Within r²SCAN+rVV10, a surface F atom (bonded to Hf, and to Hf of the adsorbate; 0.1 Å below the adsorbate-free surface's top heavy atom) beside intact adsorbed HfCl4 on fluorinated (-111) surface of monoclinic HfO2 with 18.3 F atoms per nm² (coverage 0.76 per nm²) (remark: the surface is metastable, as it has a lower form; partly dissociated, with a bond stretched by over 18%; a bond of the surface opens) is found to have a bond length d(F-Hf) of 2.11 Å and a F–Hf bond length to the adsorbate of 2.11 Å.